WMo8 intermetallic in I4/mmm, no. 139 | r²SCAN | density: 11.20 g/cm³ | energy above competing phases: 5 meV/atom | cohesive energy: 5.89 eV/atom | states at Fermi level: 0.56 per eV per atom
WC-type VN | phonons alone in r2SCAN, at 300 K | mean free path of electrons at 300 K in r2SCAN, with any correction for spin-orbit coupling: 38.5 nm | phonon-limited resistivity at 300 K: 19.77 μΩ cm; vs experiment: VN (fcc, Fm-3m): resistivity = 85 μΩ cm
W3Se5S in C2/m, no. 12, temperature: 300 | r2SCAN+rVV10 | lattice thermal conductivity in its best direction at 300 K by the Boltzmann equation in r2SCAN: 58.74 W/(m K) | mean lattice thermal conductivity with one isotope of each element at 300 K by the Boltzmann equation in r2SCAN: 41.43 W/(m K) | share of the heat-carrying phonons' scattering that is by four-phonon collisions at 300 K by the Boltzmann equation in r2SCAN: 1.9 % | free path beyond which half of the heat is carried at 300 K by the Boltzmann equation in r2SCAN: 187.6 nm | lattice thermal conductivity along a at 300 K by the Boltzmann equation in r2SCAN: 58.74 W/(m K) | lattice thermal conductivity along b at 300 K by the Boltzmann equation in r2SCAN: 56.82 W/(m K)
Ba3CoO5 in I4/mcm | r²SCAN | density: 5.93 g/cm³ | energy above competing phases: -12 meV/atom | cohesive energy: 5.19 eV/atom